Calculated properties

Within PBEsol, LiCaSn in P63/mmc is found to have a magnetization M of 0.00 μB/atom. Within rev-vdW-DF2, BaCaSi in P4/nmm is found to have a magnetization M of 0.00 μB/atom. Within r2SCAN, LiAu2Sb in #59 is found to have a magnetization M of 0.00 μB/atom. KPbInMoO6 in #146 was studied in r2SCAN, where its magnetization M equals 0.00 μB/atom.